Simulation summary

We ran r2SCAN+SOC on substitutional Si on the Ga site (Si_Ga) (next to 1 Fe and 10 Ga) in Ga12FeMn (space group Amm2, no. 38) (1 of 24 replaced) (remark: doubtful: it includes the strain energy of another functional's geometry) and found that its energy of substitution is 0.59 eV.
We ran r2SCAN on Hf3Zr3GeSi2 (space group P-62m, no. 189) and found that its volume is 19.5 A^3/atom.
When the (010) facet of TiRb2Br4I2 (space group C2/m, no. 12) (film thickness 3.7 Å) is calculated with N12-SX, the electron affinity is 4.05 eV.
When a neutral Al-on-Ti antisite defect (Al_Ti) in AlAuMoTi (space group Pmmm, no. 47) (32-site supercell, all Δμ = 0 relative to the elemental phases) is calculated with WC (remark: doubtful: it includes the strain energy of another functional's geometry), the E_form is 0.40 eV.
When substitutional In on the W site (In_W) in MoPt2-type Pt2W (1 of 9 replaced) is calculated with r2SCAN+SOC, the electronic density of states near the Fermi level (within about 0.4 eV) is 0.505 states/eV per atom.
We ran r2SCAN on Ti2GeN (space group R-3m) and found that its electronic density of states near the Fermi level (within about 0.4 eV) is 0.649 states/eV per atom.
When the (010) facet of PtCuSb (space group Cmce, no. 64) (film thickness 12.0 Å) is calculated with HSE12s (remark: doubtful: it includes the strain energy of another functional's geometry), the surface energy per unit area is 0.99 J m-2.
We ran r2SCAN on a neutral N vacancy (next to 1 Cr and 5 Nb) in Nb2CrRuN2 (space group P4mm) (24-atom cell) and found that its electronic density of states near the Fermi level (within about 0.4 eV) is 0.546 states/eV per atom, its spin polarization near the Fermi level is 27.24 %, its total spin magnetic moment of the cell is 6.373 Bohr magnetons and its maximum local spin moment is 2.522 Bohr magnetons.
We ran HSE06 on WS2O (space group P6/mmm, no. 191) and found that its computed E_gap is 0.00 eV.
When the (100) facet of Ni2Ge3O8 (space group C2/m, no. 12) (film thickness 4.7 Å) is calculated with r2SCAN+rVV10, the net spin moment is 0.31 μ_B/atom.
We ran r2SCAN+rVV10 on the (100) facet of Al5Ni2Ti (space group I4/mmm, no. 139) (film thickness 5.9 Å) and found that its electronic density of states near the Fermi level (within about 0.2 eV) is 0.422 states/eV per atom.
When the (11-20) facet of layered RhLiO2 (space group R-3m, no. 166) (film thickness 6.1 Å) is calculated with HSE06, the electron affinity is 3.85 eV.
We ran HISS on the (010) facet of TlAg2AsS4 (space group I222, no. 23) (film thickness 10.1 Å) (remark: doubtful: it includes the strain energy of another functional's geometry) and found that its surface energy per unit area is 0.15 J m-2.
We ran PBEsol on substitutional Zr on the Y site (Zr_Y) in Pd6YLa (space group P4/mmm, no. 123) (1 of 4 replaced) and found that its electronic density of states near the Fermi level (within about 0.4 eV) is 0.380 states/eV per atom.
We ran TASK on a sheet of AlAuClBr3 (space group P1, no. 1) (thickness of 2 layers) (remark: doubtful) and found that its E_vac − E_VBM is 7.18 eV.
We ran HSE06 on AgAuMg2 (space group P4/mmm, no. 123) and found that its electronic density of states near the Fermi level (within about 0.4 eV) is 0.254 states/eV per atom.
We ran rev-vdW-DF2 on the (11-20) facet of GaB3N3P (space group P3m1, no. 156) (film thickness 4.3 Å) (remark: doubtful: it includes the strain energy of another functional's geometry) and found that its surface energy per unit area is 0.89 J m-2.
We ran PBEsol on Mg6S4TeSe (space group P1) and found that its hole effective mass mh* harmonically averaged over directions is 0.628 mₑ and its enthalpy of mixing ΔH_mix from the Cm end members Mg3S2Se and Mg3S2Te is 0.097 meV per atom.
We ran r2SCAN on V3Al (space group P4/mmm) and found that its unit-cell parameter a is 3.066 angstrom and its c-axis lattice parameter is 5.849 angstrom.
We ran HISS on the (100) facet of Fe7Mn (space group I4/mmm, no. 139) (film thickness 5.9 Å) (remark: doubtful: it includes the strain energy of another functional's geometry) and found that its surface energy per unit area is 1.86 J m-2.
When the (010) facet of Bi2NbCaO8 (space group Cmmm, no. 65) (film thickness 10.7 Å) is calculated with HSE06 (remark: doubtful: it includes the strain energy of another functional's geometry), the surface energy per unit area is 0.49 J m-2.
We ran HSE12 on La3Zn8GaIn3 (space group P1) (close pair) (remark: doubtful: it includes the strain energy of another functional's geometry) and found that its energy of the pair relative to the two isolated defects is 0.048 eV.
We ran r2SCAN on Ga8PGeAs5Sb (space group P1, no. 1) (intermediate defect pair) and found that its computed largest gap near EF is 0.583 eV and its computed occupied-unoccupied gap is 0.000 eV.
When substitutional Cl on the S site (Cl_S) in 2H-tantalum disulphide (1 of 16 replaced) is calculated with r2SCAN+rVV10 (remark: doubtful: the cells may differ in a second way, such as a distortion that only some of them made, so their differences needn't come from the stated change), the energy of substitution is -0.80 eV.
When the (100) facet of GaNi3Pt4 (space group I4/mmm, no. 139) (film thickness 9.6 Å) is calculated with HSE12s (remark: doubtful: the cells may be in different spin or electronic states, so their differences needn't come from the stated change), the E_vac − EF is 4.67 eV.
When Cu4ZrLi (space group F-43m, no. 216) is calculated with LDA (remark: doubtful: it includes the strain energy of another functional's geometry), the heat of formation is -0.11 eV/atom.
We ran r2SCAN+D3(BJ)-ATM on substitutional Cd on the Al site (Cd_Al) in Al2Mo5Ti (space group P-4m2, no. 115) (1 of 8 replaced) and found that its electronic density of states near the Fermi level (within about 0.4 eV) is 0.651 states/eV per atom.
When the (0001) facet of Ag2Pt3 (space group R-3m, no. 166) (film thickness 11.7 Å) is calculated with r2SCAN, the E_vac − EF is 5.86 eV.
When substitutional In on the Au site (In_Au) (8-fold site) in SnZn4Au3Ca2 (space group C222, no. 21) (1 of 9 replaced) is calculated with r2SCAN, the energy of substitution is 0.52 eV.
We ran HSE06 on the (100) facet of Zn2MnN3 (space group Cmc21, no. 36) (film thickness 14.1 Å) (remark: not the ground state) and found that its computed E_gap is 0.98 eV.
We ran HSE06 on substitutional Se on the F site (Se_F) (2-fold site) in CrRb2F5 (space group P4/mmm, no. 123) (1 of 20 replaced) and found that its computed largest gap near EF is 2.067 eV, its computed occupied-unoccupied gap is 1.934 eV, its total spin magnetic moment of the cell is 1 Bohr magnetons and its maximum local spin moment is 2.552 Bohr magnetons.
When a neutral Cu-site vacancy (V_Cu) in Sn2InCu (space group P4/mmm, no. 123) (32-site supercell, all Δμ = 0 relative to the elemental phases) is calculated with LDA (remark: doubtful: it includes the strain energy of another functional's geometry), the E_form is -0.27 eV.